DFT results

| Crystal | Space group | System | Theory | Remark | Result |
|---|---|---|---|---|---|
| HfZrO4 (HZO) | Pc | La-on-Hf substitution adjacent to a Mg-on-Hf substitution (La_Hf–Mg_Hf), chemically ordered alloy, most stable configuration at every charge state | DD-r2SCAN | the pair may not be bound; not checked against measurements | relaxation volume (charge state -3, electron reservoir at the VBM) 16.4 Å3; relaxation volume of the defect with charge -3, electron chemical potential at the CBM 9.9 Å3; dE_f/dε_∥ ((001) biaxial strain, tension positive, charge state -3, EF = E_VBM) -278 meV/%; strain coefficient of the formation energy for uniaxial stress along [100], tension positive, charge state q = -3, EF = VBM -2 meV/% |
| bare β-Si3N4 (0001) surface | - | surface Si atom (bonded to 3 N, and to N of the adsorbate; 0.2 Å below the adsorbate-free surface's top heavy atom; one of 2 alike) beside reacted SiMe2(NMe2)2 (split into C6H17N2Si (on N and Si) and H (on N)), adsorption density 0.67 nm⁻² | r2SCAN on r2SCAN+rVV10 geometries | the surface is metastable, as it has a lower form; other products may be lower | ground-state QTAIM charge of Si 3.05 e; Q_Bader of Si (final state, incl. core-hole charge) 2.92 e; spread of initial-state Si 2p3/2 binding-energy shifts over like sites (maximum minus minimum) 0.12 eV |
| beta-Ga2O3 | C2/m | Zr on Ga's site next to a vacancy of Ga, on the Ga site with 4 O neighbours at a mean 1.84 Å and the Ga site with 4 O neighbours at a mean 1.84 Å, net spin 1 μB at charge -1 and 0 μB at charge -2, in a metastable form at charge -1 | r2SCAN | it has rearranged away from the named sites; one charge is never the lowest (negative U) | configuration-coordinate difference ΔQ between the q = -1 and q = -2 equilibrium geometries 2.39 amu^½ Å; max. atomic displacement, -1/-2 0.12 Å |
| Ru(0001) (clean) | - | band of the antisymmetric Ru-B stretch of B bonded to three Ru (the lower in wavenumber of 2 such; one mode per cell) at the reacting site after the step BH3 → BH2* + H*, computational cell 1.0 nm² in area | PBEsol | not checked against measurements; the product may have lower forms | IR band intensity per simulation cell (electric field along the surface normal) 0.4 km/mol |